Simulation summary

Substitutional Au on the Cd site in cubic CdTe (total magnetic moment 1 μB for q = 0 and 0 μB for q = -1) was studied in r²SCAN + one-dimensional multiphonon theory with HSE06 coupling (remark: from an extrapolated curve; such values missed their lab check badly, and real capture can be far faster), where its direct multiphonon capture cross-section at 300 K (hole capture at charge -1) equals 2.1e-14 cm².
a free-standing TiO$_2$(001) thin film (rutile, P42/mnm, 10 cation layers) (2×2, N-substituted faces, 2 × (2 N in place of 3 O) on each side per 84 Å² cell) was studied in one-shot HSE06 on r²SCAN+rVV10 orbitals and geometries (remark: not checked against measurements; the k-mesh can miss a band edge), where its ionisation energy (face with the higher vacuum level) equals 6.38 eV and its ionisation energy (face with the lower vacuum level) equals 5.96 eV.
gaseous C2F3I (name: trifluoroiodoethylene) was studied in binary-encounter-Bethe (BEB) theory on G0W0 levels//ωB97X-D3(BJ) (remark: not checked against measurements), where its electron energy at the peak of the ionization cross section equals 86 eV.
Within r²SCAN molecular dynamics, the recoil ejection of AlF from the surface of initially bare Al(100), then modified (added F: 3.1 per nm²) (kick along the outward normal to the group AlF as a whole with ligands that it shared with its neighbours, which has 7 Al-Al and 1 F-Al bonds to the surface and whose Al lies 3.82 Å below the highest atom, 1.27 nm² cell at 0 K, one trajectory after a recoil of 5.907 eV, the departing fragment being the kicked atoms with any ligands that hung on them, less any that have broken away) is found to have a force pulling the departing fragment back (at 155.12 fs) of 0.46 eV/Å, a force pulling the departing fragment back (at 194.35 fs) of 1.04 eV/Å, a force pulling the departing fragment back (at 249.92 fs) of -0.88 eV/Å, a force pulling the departing fragment back (at 312 fs) of -2.09 eV/Å and a force pulling the departing fragment back (at 347.32 fs) of 1.62 eV/Å.
Within r²SCAN on r²SCAN+rVV10 geometries, a Zr atom (in C9H17N2Zr; bonded to 2 N and 5 C, and to 2 N and Al of the surface) of reacted ZrCp(NMe2)3 (split into C9H17N2Zr (on Al and N) and C2H6N (on Al)) on clean AlN(10-10) surface (surface concentration Γ = 0.59 nm⁻²) (remark: other products may be lower; less sure, as electrons probably drifted into a level that the hole pulls down) is found to have a Bader charge of Zr (with the core hole, counting its charge) of 2.12 e and an adsorbate's gain of Bader electrons with the core hole (which overstates the charge transfer) of 0.55.
Within TASK, an N-Si2Ga dangling bond near the polar GaN/Si$_3$N$_4$ interfaces (1.4 Å deep in a-Si$_3$N$_4$ on Ga-face GaN (0001), interface 1) (remark: one site in one model; the glass itself may hold the carrier; the carrier is trapped on other atoms nearby; the same calculation in HSE06 missed its lab check) is found to have a transition level above valence band of GaN (0/-1) of 0.78 eV.
Randomly distributed Mo_Ti substitutional defects in TiN (Fm-3m) (12.0 defects per 100 lattice sites, i.e. 24% of the Ti sublattice) was studied in r²SCAN on PBEsol geometries, where its rough share of the projected density of states at the Fermi level (on Ti) equals 66 %, its rough share of the projected density of states at the Fermi level (on N) equals 11 % and its rough share of the projected density of states at the Fermi level (on Mo) equals 23 %.
Within r²SCAN + T-matrix and Boltzmann transport, F at an interstitial site in C (Fd-3m) (defect charge -1, carrier-phonon scattering not included) (remark: this method missed its lab check on dopants that give free carriers; may not be converged in the phonon mesh; rough, as an atom is too loosely held to be harmonic) is found to have a lattice thermal conductivity at 300 K (1e17 defects/cm³) of 2330 W/(m K), a lattice thermal conductivity at 300 K (1e18 defects/cm³) of 2240 W/(m K), a lattice thermal conductivity at 300 K (1e19 defects/cm³) of 1780 W/(m K), a lattice thermal conductivity at 300 K (1e20 defects/cm³) of 878 W/(m K) and a lattice thermal conductivity at 300 K (1e21 defects/cm³) of 267 W/(m K).
Within ωB97M-V/SMD//B3LYP-D4, Al–P bond oxidation in AlCl2(H2O)-PH2 (AlP cluster model) by aqueous Br2 (3 additional explicit water molecules, 1 M etchant, stepwise oxidation) (remark: this method missed its lab check; rough, as its top isn't a saddle; the metal has fewer neighbors than in many solids, so may react far more easily than its film; the metal may hold too few waters; ωB97M-V's barriers on metals are below measured ones) is found to have a Gibbs energy barrier at 25 °C (largest rise from the reactants or any minimum reached first) of 4.1 kJ/mol and a log10 of the Eyring rate per bond in s⁻¹ (25 °C, 1 mol/L of etchant) of 12.1.
Diffusion of interstitial S in Ti$_5$Si$_3$ (P6$_3$/mcm) (along [001], the fastest diffusion direction) was studied in r²SCAN + harmonic transition-state theory (remark: not checked against measurements; a lower path may have been missed), where its log10 of the diffusivity in m²/s (100 °C) equals -51.9, its log10 of the diffusivity in m²/s (400 °C) equals -31.6, its log10 of the diffusivity in m²/s (800 °C) equals -22.1, its activation energy of diffusion (Arrhenius slope at 400 °C) equals 3.38 eV and its log10 of the diffusion prefactor D0 in m²/s (400 °C) equals -6.3.
Within r²SCAN+rVV10, the reaction O-Mn(EtCp)* + N2H4 → O-Mn(NHNH2)* + EtCpH (co-reactant's ligand exchange; following O-H* + Mn(EtCp)2 → O-Mn(EtCp)* + EtCpH; the grafted Mn is bonded to one O and one OH of the surface) on hydroxylated (101) surface of α-cristobalite SiO$_2$, 4.9 OH nm⁻², all single silanols (periodic surface cell, 1.63 nm²) is found to have a length of the new Mn-N bond in the product of 1.92 Å.
Within PBEsol (partly with r²SCAN force constants) + T-matrix and Boltzmann transport, substitutional As on the N site in β-Si$_3$N$_4$ (N(6h), q = -2, As displaced off the lattice site, no phonon–free-carrier scattering, orientationally averaged) (remark: the same calculation in r2SCAN missed its lab check on dopants that give free carriers; the defect's scattering is probably a little low; may not be converged in the phonon mesh; rough, as it's largely extrapolated to long waves; this method makes the pure crystal's conductivity far too high) is found to have a lattice thermal conductivity at 300 K (1e21 defects/cm³) of 19.1 W/(m K).
Within optB88-vdW//rev-vdW-DF2, the reaction Cu(hfac)2* → Cu(hfac)* + hfac* on Al/Cu-terminated θ-CuAl2(101) (hfac: hexafluoroacetylacetonate) (remark: the same calculation in rev-vdW-DF2 missed its lab check; the program warned about an electronic state; it probably has a faster way to split; no saddle was found on the path; further bonds break past the saddle; the top lies below the separated reactants or products) is found to have an energy of the proposed path's top relative to the gas-phase reactant of -4.32 eV.
Within PBEsol, TiO$_2$ in the anatase structure with 1 Ti vacancy accompanying 4 Ti-site Sb per 12 formula units (lowest-energy configuration found, zero stress, space group P1, axes of the ideal anatase cell with a ≤ b) (remark: not checked against measurements; includes local shifts around the defects) is found to have a mean polar displacement of Ti along a of 0.019 Å, a mean polar displacement of Ti along b of 0.023 Å, a mean polar displacement of Ti along c of 0.004 Å and an ionic polarization from formal charges of 3.0 μC/cm².
Within r²SCAN+rVV10//rev-vdW-DF2, SiI$_2$OH* → SiIOH* + I* on the Mo/Si-terminated (110) surface of tetragonal MoSi$_2$ (remark: the same calculation in rev-vdW-DF2 missed its lab check) is found to have an activation barrier from the adsorbed reactant of 0.09 eV.
An Al–Ga defect pair (Al$_\text{Ge}$–Ga$_\text{Ge}$) in rutile GeO$_2$ (charge -1, spin 1/2, about Cs symmetry, nucleus: O with 3 Ge at 1.89 to 1.90 Å, 2.64 Å from the atom with the most spin, mean of 2 alike) was studied in HSE06, where its principal ¹⁷O hyperfine value (smallest in size) equals 0.92 MHz, its principal ¹⁷O hyperfine value (middle in size) equals 1.22 MHz, its principal ¹⁷O hyperfine value (largest in size) equals -13.4 MHz and its core-polarization part of the isotropic ¹⁷O hyperfine coupling equals 3.65 MHz.
Within LAK on r²SCAN geometries, an O atom (bonded to 3 Ga; 3.56 Å from the defect) at an O vacancy (charge 0; the missing O was bonded to 3 Ga; nearest metals Ga at 1.4 Å, Ga at 1.6 Å, Ga at 2.0 Å, Zn at 3.4 Å and Ga at 3.5 Å) in amorphous Ga-Zn-O with Ga:Zn = 2:1 (remark: such values missed their lab check; a learned potential made the glass) is found to have a quadrupole coupling C_Q of ¹⁷O of 3.39 MHz.
a superlattice of alternating (110) layers of perovskite SrTiO$_3$ and CaTiO$_3$ (3 and 1 cation planes in turn, stress-free, space group Pnc2, pseudocubic axes a ≤ b) was studied in PBEsol (remark: the same calculation in PBEsol on the r2SCAN+rVV10 structure missed its lab check), where its optical permittivity along a equals 6.18, its optical permittivity along b equals 6.18 and its optical permittivity along c equals 5.84.
Within HSE06, substitutional Pd on the Hf site in monoclinic HfO$_2$ (P2$_1$/c) (charge +2, spin 1, about C1 symmetry, nucleus: Pd with 6 O at 1.94 to 2.10 Å, part of the defect, 2.0 Å from the atom with the most spin) is found to have a net spin on the atom (in its Voronoi cell) of 0.060 electrons, a net s spin on the atom (in its PAW sphere) of -0.001 electrons, a net p spin on the atom (in its PAW sphere) of -0.004 electrons and a net d spin on the atom (in its PAW sphere) of 0.067 electrons.
Within r²SCAN-D4//ωB97X-D3(BJ), the post-reactive complex in the gas-phase reaction of ZrF$_3$I with HI to give ZrF$_2$I$_2$ and HF (singlet spin state) (remark: not checked against measurements) is found to have an enthalpy at 298 K relative to the separated reactants of 5.6 kJ/mol.
the surface reaction Al(C$_2$H$_5$)F$_2$_ads → Al(C$_2$H$_5$)F_ads + F_ads on RuAl(110), Al/Ru termination was studied in harmonic transition-state theory on rev-vdW-DF2 (remark: this method missed its lab check on barriers), where its log10 of the forward rate constant in s⁻¹ (200 °C) equals 7.9, its log10 of the forward rate constant in s⁻¹ (300 °C) equals 8.8, its log10 of the forward rate constant in s⁻¹ (400 °C) equals 9.5, its log10 of the backward rate constant in s⁻¹ (300 °C, per site at unit coverages) equals 12.6 and its log10 of the reaction probability per collision from the gas (300 °C) equals 0.0.
Within HSE06, Ag_i point defect near the interface of a-HfO$_2$ on a-InGaZn$_4$O$_7$ (3.7 Å into amorphous InGaZn$_4$O$_7$ from interface 2, bonded to 4 O at charge +5 and to 3 O + 3 Zn at charge +1) (remark: one site in one model; the glass itself may hold the carrier; includes a wider rearrangement of the stack; involves a charge at which the stack's own anions bond to each other; the defect moves or rebonds away from this site; not converged with the cell's size; its depth differs with its charge; includes rebonding) is found to have a mass-weighted displacement ΔQ between the charge states (+5/+3) of 15.4 amu^½ Å.
The reaction AsH3(g) + CH3* → AsH2* + CH4(g) (exchange with a surface group; the molecule's H atom bonds to the surface group's C atom, and the rest of the molecule stays on the surface) at a surface Ga atom on otherwise adsorbate-free GaP(001) in the 2×4 mixed-dimer structure (H adsorbed on a neighbouring P atom, 2.36 nm² slab cell) was studied in RPBE//r²SCAN+rVV10 (remark: not checked against measurements; the barrier may be largely the molecule's release from another site), where its activation barrier (from the adsorbed state) equals 1.81 eV, its transition-state energy (relative to the separated reactants) equals 1.78 eV and its reverse barrier (from the adsorbed products) equals 1.92 eV.
Within optB88-vdW//rev-vdW-DF2, atomic I adsorbed on Ni/Si-terminated NiSi(111) precovered with 1.9 dmap per nm² (1.54 nm² cell, dmap: 1-dimethylamino-2-propoxide) (remark: the same calculation in rev-vdW-DF2 missed its lab check on clean surfaces; the layer has a lower arrangement that the search missed) is found to have an adsorption energy (negative if bound) of -3.01 eV.
An O atom (bonded to 1 In, 1 Ga and 2 Zn; 2.69 Å from the defect) at an O vacancy with one H 3.9 Å away (charge -1; as H on metal; the missing O was bonded to 2 In and 1 Ga; the metals nearest to the vacant site are In at 1.6 Å, In at 2.0 Å, In at 2.9 Å, In at 3.5 Å and Ga at 3.5 Å) in a-InGaZnO$_4$ at a low density of 5.24 g/cm³ was studied in LAK on r²SCAN geometries (remark: such values missed their lab check; a learned potential made the glass; metals trap two of the electrons, and in HSE06 such forms are almost never as stable as charge +1), where its quadrupole coupling C_Q of ¹⁷O equals -1.59 MHz.
A surface O atom (bonded to 5 Mg, and to Cl of the adsorbate; 0.2 Å above the adsorbate-free surface's top heavy atom) beside intact adsorbed ClF3 on clean MgO(100) surface (surface concentration Γ = 0.71 nm⁻²) was studied in r²SCAN+rVV10 (remark: at best metastable, as a reacted form is lower), where its shortest bond length O-Mg equals 2.20 Å, its longest bond length O-Mg equals 2.38 Å and its bond length O-Cl (to the adsorbate) equals 1.94 Å.
Within HSE06, substitutional Pt on the Zr site in baddeleyite (ZrO$_2$) (charge -3, spin 1/2, about C1 symmetry, nucleus: O with 1 Pt at 2.03 Å and 3 Zr at 2.07 to 2.23 Å, 2.03 Å from the atom with the most spin) (remark: this charge is never the stable one) is found to have a principal ¹⁷O hyperfine value (smallest in size) of -7.08 MHz, a principal ¹⁷O hyperfine value (middle in size) of -7.38 MHz, a principal ¹⁷O hyperfine value (largest in size) of -13.8 MHz and a core-polarization part of the isotropic ¹⁷O hyperfine coupling of 0.81 MHz.
Within PBEsol at r²SCAN's lattice, a B–N defect pair (B$_\text{Ga}$–N$_\text{i}$) in hexagonal GaN (q = -1, point group Cs) is found to have a bond length N-B (the shortest at the defect) of 1.451 Å.
A freestanding 1.73 nm thick membrane with (100) surface orientation, made of NbAs (I4$_1$md) (at 300 K, for charge transport in the [001] direction in a slab of 10 atomic planes) was studied in r2SCAN (remark: not checked against measurements; magnetic here, unlike the bulk, perhaps spuriously; functionals differ widely on its moments), where its ballistic conductance per width equals 2.20 G₀/nm, its ballistic conductance per cross-sectional area equals 0.0984 ×10¹⁵ S/m², its ratio to the bulk's ballistic conductance per area equals 4.74, its ratio to the bulk's conductivity (at the same constant relaxation time) equals 3.41 and its share of the ballistic conductance in the majority spin channel equals 67 %.
a Si dangling bond (backed by three C) near the interface of SiO2 on the polar faces of 4H-SiC (model 3) (0.6 Å into the 4H-SiC from interface 1, the Si face, (0001), of 4H-SiC against SiO2, total charge -1, reaction: Si-H + H in a bond of the channel → bare Si + H2) was studied in r2SCAN (remark: one path at one site in one model; the bonds that change differ from those named; the same calculation in HSE06 missed its lab check), where its forward barrier equals 1.55 eV, its reverse barrier equals 0.91 eV and its reaction energy (final less initial state) equals 0.64 eV.
Within ωB97M-V//ωB97X-D3(BJ), gaseous Fe(acac)3⁺ (triplet, cation of: tris(acetylacetonato)iron) (remark: the quintet is spin-contaminated, so the true gap may differ much; a ground state's spin is unsure) is found to have an electronic energy of the quintet relative to the triplet of -0.16 eV.
OH on Rh(111) in the presence of preadsorbed acac (1.3 ligands/nm²) (1.57 nm² cell, acac: acetylacetonate) was studied in rev-vdW-DF2 (remark: this method missed its lab check on clean surfaces), where its formation energy (against H2O(g) and H2(g)) equals -0.15 eV.